When BaInSr<sub>2</sub> (P4mm, No. 99) (in the Sr<sub>2</sub>BaAl lattice) is calculated with DFT-HSE06, the electronic density of states near the Fermi level (within about 0.2 eV) is 0.539 states/eV per atom and the mean carrier speed at the Fermi energy is 3.914 10⁵ m/s.

We ran DFT (LDA) on BrCs<sub>2</sub>I<sub>3</sub>Sn (Immm, No. 71) and found that its frequency of the lowest Γ-point optical mode (negative values denote imaginary frequencies) is 19.26 1/cm.

When lithium zirconium chloride (R-3, No. 148) is calculated with rVV10, the frequency of the lowest Γ-point optical mode (negative values denote imaginary frequencies) is 87.08 1/cm.

When NbW<sub>3</sub> (Immm, No. 71) (4 GPa) is calculated with DFT-PBEsol (remark: without LO-TO splitting), the top zone-centre optical mode is 269 1/cm.

We ran PET-OMat-S (machine-learned potential) on MgPt2Zn3 (P6/mmm) and found that its elastic tensor component C<sub>44</sub> is 43.02 GPa, its isotropic Poisson ratio (VRH) is 0.382, its longitudinal wave speed c<sub>L</sub> in a polycrystal is 3.827 km s⁻¹, its transverse acoustic velocity v<sub>T</sub> in polycrystalline form is 1.674 km s⁻¹ and its Debye temperature Θ<sub>D</sub> from the average sound velocity is 220.3 K.

We ran DFT-PBEsol on Ge<sub>3</sub>SiSn<sub>2</sub> (Cm, No. 8) and found that its V/N is 25.9 Å3/atom.

When Al<sub>2</sub>As<sub>3</sub>Ga (C222, No. 21) is calculated with B3PW91, the theoretical smallest direct gap is 2.412 eV.

When As<sub>3</sub>Ba<sub>4</sub>PZn<sub>2</sub> (Cm, No. 8) is calculated with DFT-HSE06, the V/N is 30.2 Å3/atom.